DFT results

DFT-PBEsol run on Sc6Ru5Sn (Immm), (001) surface, 6.8 Å film finished: calculated band gap = 0.00 eV
rev-vdW-DF2 run on AlGaS3 (No. 62) finished: calculated band gap = 2.73 eV
DFT-HSE06 run on GdLuO3 (No. 62) finished: calculated band gap = 6.06 eV
HSEsol run on NaAcTe2, (11-20) film, about 9 Å thick ({110} on the underlying cubic axes) finished: calculated band gap = 2.29 eV
r2SCAN+SOC run on AlCuPt, (110)-oriented film, about 8 Å thick, with Co for the outermost Cu finished: calculated band gap = 0.00 eV
WC run on GaRu4Y5(110) slab (No. 123), 9.6 Å film finished: calculated band gap = 0.00 eV
SOGGA run on TaNi7As2 (I4/mmm) finished: calculated band gap = 0.00 eV
LDA+U run on Co4P4Se3Te (No. 7) finished: calculated band gap = 0.46 eV